We ran HSE06 on a pair made of a fluorine substitutional on oxygen and a nitrogen interstitial in monoclinic hafnium oxide (in its lowest form at each charge) (remark: the pair may not be bound; the supercell may bias an open shell's anisotropy; not checked against measurements) and found that its slope of the formation energy with tensile biaxial strain in the (001) plane (charge +3, Fermi level at the valence band top) is -76 meV/% and its slope of the formation energy with tensile strain under uniaxial stress along [100] (charge +3, Fermi level at the valence band top) is 28 meV/%.
When a pair made of a germanium substitutional on aluminum and a vacancy on the oxygen sublattice in alpha-alumina (R-3c) (in its lowest form at each charge) is calculated with DD-r²SCAN (remark: the supercell may bias an open shell's anisotropy; not checked against measurements), the slope of the formation energy with tensile biaxial strain in the (001) plane (charge 0) is -97 meV/%, the slope of the formation energy with tensile strain under uniaxial stress along [100] (charge 0, minimum over orientations) is -56 meV/% and the slope of the formation energy with tensile strain under uniaxial stress along [100] (charge 0, maximum over orientations) is 7 meV/%.
We ran DD-r²SCAN on a pair made of an aluminum substitutional on silicon and an oxygen interstitial in beta-silicon nitride (in its lowest form at each charge) (remark: the supercell may bias an open shell's anisotropy; not checked against measurements) and found that its slope of the formation energy with tensile biaxial strain in the (001) plane (charge +1, Fermi level at the valence band top) is -233 meV/%, its slope of the formation energy with tensile strain under uniaxial stress along [100] (charge +1, Fermi level at the valence band top, minimum over orientations) is -70 meV/% and its slope of the formation energy with tensile strain under uniaxial stress along [100] (charge +1, Fermi level at the valence band top, maximum over orientations) is -63 meV/%.
When a carbon substitutional on oxygen in α-quartz silica (in its lowest form at each charge) is calculated with r2SCAN (remark: the supercell may bias an open shell's anisotropy; not checked against measurements), the slope of the formation energy with tensile biaxial strain in the (001) plane (charge -1, Fermi level at the valence band top) is -51 meV/%, the slope of the formation energy with tensile strain under uniaxial stress along [100] (charge -1, Fermi level at the valence band top, minimum over orientations) is -42 meV/% and the slope of the formation energy with tensile strain under uniaxial stress along [100] (charge -1, Fermi level at the valence band top, maximum over orientations) is -6 meV/%.